DFT results

formula	symmetry	method	DOS at the Fermi level [per eV per atom]
Y8Si3Te3Se	R-3m	r2SCAN+rVV10	0.37